Simulation summary

- rock-salt titanium carbide, at 9 GPa: GFN1-xTB (tight binding) (remark: without LO-TO splitting) highest zone-center phonon frequency 415 cm-1